DFT results

Crystal & Symmetry & Theory & Remark & Enthalpy of formation [eV/atom] \\
\hline
Pb4Te3Se & R3m & DFT (PBE) & doubtful: it includes the strain energy of another functional's geometry & -0.42 \\
Hf3CN2 & P-3m1 & PW91 & doubtful: it includes the strain energy of another functional's geometry & -1.69 \\
InGa2P2As & Imm2 & PET-MAD-S 1.6 (machine-learned potential) & - & -0.43 \\
B4Al4NP7 & Cm & PBE+D3(BJ) & - & -0.22 \\